Formula, Symmetry, Case, Functional, Computed band-gap energy [eV]
C₁₆H₈N₂, No. 2, P = 3 GPa, DD-r2SCANH, 2.44